Calculations on TiSiCN in P4/mmm with DFT (LDA) yield an atomic volume of 9.0 Å³ per atom.